Computed values

Crystal & Symmetry & System & Method & Average volume per atom [Å^3/atom] \\
\hline
HfN5Nb2Zr2 & I4mm, No. 107 & - & BLYP & 12.0 \\
ordered InGa0.5Al0.5S3 & P-6m2, No. 187 & - & DFT-PBEsol & 20.6 \\
BiO3Ti & Pm-3m, No. 221 & at a pressure of 6 GPa & revTPSS & 11.9 \\
ordered Ta0.5Nb0.5N & P-6m2, No. 187 & +3% strain applied along the [11-20] axis & DFT-PBEsol & 10.8 \\
Al2Ga & I4/mmm, No. 139 & +1.6% strain applied along the [100] axis & PET-OMat-S (machine-learned potential) & 17.1 \\
GeSb2Se4 & I-4m2, No. 119 & at a pressure of 2 GPa & revPBE & 27.0 \\
SnGeSi2O8 & P1 & - & PET-OMAD-S (machine-learned potential) & 17.7 \\
Cl6CsKTe & F-43m, No. 216 & - & PET-MAD-S 1.6 (machine-learned potential) & 30.9 \\